Computed values

Formula	Case	Theory	Remark	Electron injection barrier at the electrode from which the polarization points away [eV]	Electron SBH at the interface on the head side of the polarization vector [eV]	p-type SBH (polarization away from the interface) [eV]	p-type SBH (polarization into the interface) [eV]
short-circuited Cr/PbZr0.5Ti0.5O3/Cr heterostructure (tetragonal P4mm film, all layers (001)-oriented)	16 cation planes thick, ending in (Zr,Ti)O2 below and PbO above, ordered alloy, bcc Cr strained to fit the film, abrupt single-domain model, polarized away from the top interface	HSE06 band edges on the r2SCAN+rVV10 line-up	this method missed its lab check; sensitive to spin; carriers spilled into the film in r2SCAN+rVV10, so barriers and fields reflect a pinned band edge, not the interface; electrons in the film probably pin an interface's barrier	0.42	0.20	3.11	3.33
ferroelectric o-phase (Pca21) ZrO2 (001) layer between two grounded B-terminated TiB2 (0001) contacts	thickness 8 cation planes, AlB2-structured TiB2 strained in plane to the ferroelectric, atomically sharp interfaces, monodomain, polarization with respect to the cubic fluorite phase	RPBE on r2SCAN+rVV10 geometries	the same calculation in HSE06 missed its lab check	1.37	2.03	2.62	1.96
wurtzite Al0.67Sc0.33N(0001) film sandwiched between two Pt(111) electrodes under short-circuit boundary conditions	8 cation planes, ordered alloy with zigzag chains of the minority cation, fcc Pt strained to the film, abrupt single-domain model, first metal plane of the top electrode replaced by Mo, polarization pointing away from the top interface	PBEsol on r2SCAN+rVV10 geometries	the same calculation in HSE06 missed its lab check; an electrode reconstructed	0.58	1.95	2.35	0.98
a shorted capacitor of wurtzite Zn0.67Mg0.33O (0001) between Hf-ended HfN(111) electrodes	8 cation planes thick, ordered alloy with zigzag chains of the rarer cation, rock-salt HfN strained to fit the film, single domain	RPBE on r2SCAN+rVV10 geometries	the same calculation in HSE06 missed its lab check; an interface reacted; carriers spilled into the film in r2SCAN+rVV10, so barriers and fields reflect a pinned band edge, not the interface	-0.21	-0.98	2.06	2.82
wurtzite Al0.67Sc0.33N(0001) film sandwiched between two Mo(110) electrodes under short-circuit boundary conditions	8 cation planes thick, ordered alloy with zigzag chains of the rarer cation, bcc Mo strained to fit the film, single domain, with Mg in place of all the outermost cations at its top interface, polarized toward the top interface	RPBE on r2SCAN+rVV10 geometries	the same calculation in HSE06 missed its lab check; an interface reacted	0.68	0.89	2.16	1.95
a shorted capacitor of polar (Pca21) ZrO2 (001) between Ti-ended TiN(111) electrodes	8 cation planes thick, rock-salt TiN strained to fit the film, abrupt single-domain model, polarization counted from cubic fluorite, with 1/2 F added for each outermost cation at its top interface, polarized toward the top interface	r2SCAN+rVV10	the same calculation in HSE06 missed its lab check	0.87	0.83	3.57	3.60
MFM capacitor of wurtzite-structure Al0.67Sc0.33N (0001) on Pt(111) and under Au(111), with the electrodes shorted	8 cation planes thick, ordered alloy with zigzag chains of the rarer cation, fcc Pt and fcc Au strained to fit the film, abrupt single-domain model, polarized away from the top interface	r2SCAN+rVV10	the same calculation in HSE06 missed its lab check	2.31	2.11	0.94	1.13
ferroelectric o-phase (Pca21) HfO2 (001) layer between two grounded Ti-terminated TiN (111) contacts	8 cation planes thick, rock-salt TiN strained to fit the film, abrupt single-domain model, polarization counted from cubic fluorite, with 1/2 F added for each outermost cation at its top interface, polarized toward the top interface	LDA on r2SCAN+rVV10 geometries	the same calculation in HSE06 missed its lab check	0.84	0.63	3.45	3.66
a shorted capacitor of tetragonal (P4mm) PbZr0.5Ti0.5O3 (001) between Ir(001) electrodes	16 cation planes thick, ending in (Zr,Ti)O2 below and PbO above, ordered alloy, fcc Ir strained to fit the film, abrupt single-domain model, polarized away from the top interface	HSE06 band edges on the r2SCAN+rVV10 line-up	this method missed its lab check; a band edge is near the Fermi level in r2SCAN+rVV10, so carriers may spill into the film	1.75	0.52	1.79	3.02